Simulation summary

Q: What does G0W0 from r2SCAN give for hexagonal perovskite Ba5Ta4O15 (remark: or more)?
A: The largest principal electron effective mass (G₀W₀) is 50 m_e.